Computed values

With transition-state theory on rev-vdW-DF2//r2SCAN+rVV10, we obtain for bis(1-dimethylamino-2-propoxo)nickel adsorbed on amorphous SiO2 surface bearing 4.1 OH groups per nm² (1.45 nm² surface unit cell) (remark: not checked against measurements; one patch of a glass that a learned potential made; the slab has a lower form) an Arrhenius Ea for molecular desorption at 250 °C of 1.78 eV, a base-10 logarithm of the rate constant for desorption of the intact molecule in s⁻¹ at 150 °C of -2.1, a base-10 logarithm of the rate constant for desorption of the intact molecule in s⁻¹ at 250 °C of 1.9, a base-10 logarithm of the rate constant for desorption of the intact molecule in s⁻¹ at 350 °C of 4.7 and a base-10 logarithm of the rate constant for desorption of the intact molecule in s⁻¹ at 450 °C of 6.6.

With transition-state theory on rev-vdW-DF2//r2SCAN+rVV10, we obtain for bis(acetylacetonato)dicarbonylruthenium adsorbed on a full inhibitor layer of bis(dimethylamino)dimethylsilane (bound by SiMe2(NMe2)2 → SiC4H12N* + C2H6N*; 1.1 per nm²), less one molecule per cell, on clean (100) surface of TiN (1.78 nm² surface unit cell) (remark: not checked against measurements; with estimated vibrations) an Arrhenius Ea for molecular desorption at 250 °C of 3.60 eV, a base-10 logarithm of the rate constant for desorption of the intact molecule in s⁻¹ at 150 °C of -20.8, a base-10 logarithm of the rate constant for desorption of the intact molecule in s⁻¹ at 250 °C of -12.6 and a base-10 logarithm of the rate constant for desorption of the intact molecule in s⁻¹ at 350 °C of -7.1.

Calculations on trimethylindium adsorbed on a full inhibitor layer of (dimethylamino)trimethylsilane (bound by SiMe3(NMe2) + H* → SiC3H9* + C2H7N; 2.5 per nm²), less one molecule per cell, on amorphous HfO2 surface bearing 6.7 OH groups per nm² (1.19 nm² surface unit cell) with transition-state theory on r2SCAN+rVV10 (remark: not checked against measurements; one patch of a glass that a learned potential made; with estimated vibrations) yield an Arrhenius Ea for molecular desorption at 250 °C of 1.23 eV, a log10 of the frequency factor for molecular desorption in s⁻¹ at 250 °C of 19.9, a base-10 logarithm of the rate constant for desorption of the intact molecule in s⁻¹ at 150 °C of 5.3, a base-10 logarithm of the rate constant for desorption of the intact molecule in s⁻¹ at 250 °C of 8.1 and a base-10 logarithm of the rate constant for desorption of the intact molecule in s⁻¹ at 350 °C of 10.0.

With transition-state theory on r2SCAN+rVV10, we obtain for HfCl4 adsorbed on a full inhibitor layer of aniline (bound by aniline → C6H6N* + H*; 2.7 per nm²) on bare amorphous Al2O3 (1.11 nm² cell) (remark: not checked against measurements; one patch of a glass that a learned potential made; with estimated vibrations) an Arrhenius Ea for molecular desorption at 250 °C of 1.18 eV, a log10 of the frequency factor for molecular desorption in s⁻¹ at 250 °C of 18.6, a base-10 logarithm of the rate constant for desorption of the intact molecule in s⁻¹ at 150 °C of 4.6, a base-10 logarithm of the rate constant for desorption of the intact molecule in s⁻¹ at 250 °C of 7.3 and a base-10 logarithm of the rate constant for desorption of the intact molecule in s⁻¹ at 350 °C of 9.1.

With transition-state theory on r2SCAN+rVV10, we obtain for bis(ethylcyclopentadienyl)ruthenium adsorbed on a full inhibitor layer of aniline (bound by aniline → C6H6N* + ½ H2; 3.9 per nm²) on molybdenum (110) surface with an ordered (2×1) oxygen adlayer in three-fold hollows at half-monolayer coverage (1.82 nm² surface unit cell) (remark: not checked against measurements; with estimated vibrations) an Arrhenius Ea for molecular desorption at 250 °C of 0.59 eV, a log10 of the frequency factor for molecular desorption in s⁻¹ at 250 °C of 18.2, a base-10 logarithm of the rate constant for desorption of the intact molecule in s⁻¹ at 150 °C of 11.2 and a base-10 logarithm of the rate constant for desorption of the intact molecule in s⁻¹ at 250 °C of 12.5.

Calculations on 3-hexyne adsorbed on disordered RuO2 layer on Ru(0001), with 3.8 OH per nm² (a model of ruthenium's native oxide) (1.57 nm² cell) with transition-state theory on optB88-vdW//r2SCAN+rVV10 (remark: not checked against measurements; its electronic state is in doubt; one patch of a glass that a learned potential made) yield an Arrhenius Ea for molecular desorption at 250 °C of 1.14 eV, a base-10 logarithm of the rate constant for desorption of the intact molecule in s⁻¹ at 150 °C of 5.3, a base-10 logarithm of the rate constant for desorption of the intact molecule in s⁻¹ at 250 °C of 7.9, a base-10 logarithm of the rate constant for desorption of the intact molecule in s⁻¹ at 350 °C of 9.7 and a base-10 logarithm of the rate constant for desorption of the intact molecule in s⁻¹ at 450 °C of 10.9.

With transition-state theory on r2SCAN+rVV10, we obtain for tricarbonyl(trimethylenemethane)ruthenium adsorbed on a full inhibitor layer of 1,2-ethanedithiol (bound by ethanedithiol + NH2* → C2H5S2* + NH3; 3.4 per nm²), less one molecule per cell, on amorphous Si3N4 with 4.3 NH2 and 4.3 NH per nm² (1.16 nm² cell) (remark: not checked against measurements; one patch of a glass that a learned potential made; the reference layer relaxed to a lower form; the slab has a lower form; with estimated vibrations) an Arrhenius Ea for molecular desorption at 250 °C of 0.66 eV, a log10 of the frequency factor for molecular desorption in s⁻¹ at 250 °C of 17.6, a base-10 logarithm of the rate constant for desorption of the intact molecule in s⁻¹ at 150 °C of 9.7, a base-10 logarithm of the rate constant for desorption of the intact molecule in s⁻¹ at 250 °C of 11.2 and a base-10 logarithm of the rate constant for desorption of the intact molecule in s⁻¹ at 350 °C of 12.2.

Calculations on tris(acetylacetonato)rhodium adsorbed on a full inhibitor layer of (dimethylamino)trimethylsilane (bound by SiMe3(NMe2) → SiC5H14N* + ½ H2; 1.9 per nm²), less one molecule per cell, on pristine Ru(0001) (1.57 nm² surface unit cell) with transition-state theory on optB88-vdW//r2SCAN+rVV10 (remark: not checked against measurements; with estimated vibrations) yield an Arrhenius Ea for molecular desorption at 250 °C of 1.82 eV, a base-10 logarithm of the rate constant for desorption of the intact molecule in s⁻¹ at 150 °C of 1.0, a base-10 logarithm of the rate constant for desorption of the intact molecule in s⁻¹ at 250 °C of 5.2 and a base-10 logarithm of the rate constant for desorption of the intact molecule in s⁻¹ at 350 °C of 8.0.

With transition-state theory on optB88-vdW//r2SCAN+rVV10, we obtain for RuO4 adsorbed on a full inhibitor layer of butyltrihydroxysilane (bound by Si(nBu)(OH)3 → SiC4H11O3* + ½ H2; 5.4 per nm²) on pristine Cu(111) (1.48 nm² surface unit cell) (remark: not checked against measurements; the reference layer relaxed to a lower form; with estimated vibrations) an Arrhenius Ea for molecular desorption at 250 °C of 0.39 eV, a base-10 logarithm of the rate constant for desorption of the intact molecule in s⁻¹ at 150 °C of 10.8, a base-10 logarithm of the rate constant for desorption of the intact molecule in s⁻¹ at 250 °C of 11.7 and a base-10 logarithm of the rate constant for desorption of the intact molecule in s⁻¹ at 350 °C of 12.3.

Calculations on tris(dimethylamino)silane adsorbed on a full inhibitor layer of aniline (bound by aniline → C6H6N* + ½ H2; 2.7 per nm²), less one molecule per cell, on pristine W(110) (1.48 nm² surface unit cell) with transition-state theory on r2SCAN+rVV10 (remark: not checked against measurements; with estimated vibrations) yield an Arrhenius Ea for molecular desorption at 250 °C of 1.00 eV, a log10 of the frequency factor for molecular desorption in s⁻¹ at 250 °C of 18.3, a base-10 logarithm of the rate constant for desorption of the intact molecule in s⁻¹ at 150 °C of 6.5, a base-10 logarithm of the rate constant for desorption of the intact molecule in s⁻¹ at 250 °C of 8.7 and a base-10 logarithm of the rate constant for desorption of the intact molecule in s⁻¹ at 350 °C of 10.3.

Calculations on MoCl5 adsorbed on a full inhibitor layer of pyridine (bound by pyridine → C5H4N* + H*; 2.0 per nm²), less one molecule per cell, on a-MoO3 with 4.1 OH/nm² (Mo native oxide model) (1.46 nm² surface unit cell) with transition-state theory on HSE06-D3(BJ)//r2SCAN+rVV10 (remark: not checked against measurements; its electronic state is in doubt; one patch of a glass that a learned potential made; with estimated vibrations) yield an Arrhenius Ea for molecular desorption at 400 °C of 1.78 eV, a base-10 logarithm of the rate constant for desorption of the intact molecule in s⁻¹ at 250 °C of 0.7, a base-10 logarithm of the rate constant for desorption of the intact molecule in s⁻¹ at 400 °C of 4.6 and a base-10 logarithm of the rate constant for desorption of the intact molecule in s⁻¹ at 550 °C of 7.0.

With transition-state theory on optB88-vdW//r2SCAN+rVV10, we obtain for bis(ethylcyclopentadienyl)ruthenium adsorbed on a full inhibitor layer of (dimethylamino)trimethylsilane (bound by SiMe3(NMe2) → SiC5H14N* + ½ H2; 2.0 per nm²) on bare tetragonal W2N(001), β-Mo2N-type (1.46 nm² surface unit cell) (remark: not checked against measurements; its electronic state is in doubt; the slab has a lower form; with estimated vibrations) an Arrhenius Ea for molecular desorption at 250 °C of 1.14 eV, a base-10 logarithm of the rate constant for desorption of the intact molecule in s⁻¹ at 150 °C of 4.7, a base-10 logarithm of the rate constant for desorption of the intact molecule in s⁻¹ at 250 °C of 7.3 and a base-10 logarithm of the rate constant for desorption of the intact molecule in s⁻¹ at 350 °C of 9.0.

Calculations on butanethiol adsorbed on bare c-TaN(100) (distorted) (1.54 nm² surface unit cell) with transition-state theory on r2SCAN+rVV10 (remark: not checked against measurements; a structure isn't fully relaxed; the ideal slab's distortion is peculiar to this cell) yield an Arrhenius Ea for molecular desorption at 250 °C of 1.29 eV, a log10 of the frequency factor for molecular desorption in s⁻¹ at 250 °C of 17.8, a base-10 logarithm of the rate constant for desorption of the intact molecule in s⁻¹ at 150 °C of 2.5, a base-10 logarithm of the rate constant for desorption of the intact molecule in s⁻¹ at 250 °C of 5.4, a base-10 logarithm of the rate constant for desorption of the intact molecule in s⁻¹ at 350 °C of 7.4 and a base-10 logarithm of the rate constant for desorption of the intact molecule in s⁻¹ at 450 °C of 8.8.

With transition-state theory on rev-vdW-DF2//r2SCAN+rVV10, we obtain for H2 adsorbed on wurtzite CoO(0001) with 5.7 bridging OH per nm² (a model of cobalt's native oxide), carrying the product of Ru(EtCp)2 → C14H17Ru* + H* (by C-H scission, and then H2O leaves to the gas, taking the surface's OH with it) (1.40 nm² surface unit cell) (remark: not checked against measurements; the precursor's own reaction is doubtful; this method nearly closes the oxide's gap) an Arrhenius Ea for molecular desorption at 250 °C of 0.01 eV, a base-10 logarithm of the rate constant for desorption of the intact molecule in s⁻¹ at 150 °C of 12.6, a base-10 logarithm of the rate constant for desorption of the intact molecule in s⁻¹ at 250 °C of 12.6, a base-10 logarithm of the rate constant for desorption of the intact molecule in s⁻¹ at 350 °C of 12.6 and a base-10 logarithm of the rate constant for desorption of the intact molecule in s⁻¹ at 450 °C of 12.6.

Calculations on bis(acetylacetonato)dioxomolybdenum adsorbed on hydroxylated monoclinic ZrO2(-111) facet bearing 4.5 bridging OH groups per square nanometer (1.33 nm² surface unit cell) with transition-state theory on ωB97M-V//r2SCAN+rVV10 (remark: not checked against measurements; includes a rearrangement of the surface) yield an Arrhenius Ea for molecular desorption at 250 °C of 1.96 eV, a base-10 logarithm of the rate constant for desorption of the intact molecule in s⁻¹ at 150 °C of -2.3, a base-10 logarithm of the rate constant for desorption of the intact molecule in s⁻¹ at 250 °C of 2.2, a base-10 logarithm of the rate constant for desorption of the intact molecule in s⁻¹ at 350 °C of 5.2 and a base-10 logarithm of the rate constant for desorption of the intact molecule in s⁻¹ at 450 °C of 7.4.

Calculations on bis(ethylcyclopentadienyl)ruthenium adsorbed on a full inhibitor layer of butanethiol (bound by BuSH → C4H9S* + H*; 2.5 per nm²), less one molecule per cell, on clean (100) surface of TiC (1.21 nm² surface unit cell) with transition-state theory on r2SCAN+rVV10 (remark: not checked against measurements; with estimated vibrations) yield an Arrhenius Ea for molecular desorption at 250 °C of 1.11 eV, a log10 of the frequency factor for molecular desorption in s⁻¹ at 250 °C of 18.2, a base-10 logarithm of the rate constant for desorption of the intact molecule in s⁻¹ at 150 °C of 5.0, a base-10 logarithm of the rate constant for desorption of the intact molecule in s⁻¹ at 250 °C of 7.5 and a base-10 logarithm of the rate constant for desorption of the intact molecule in s⁻¹ at 350 °C of 9.2.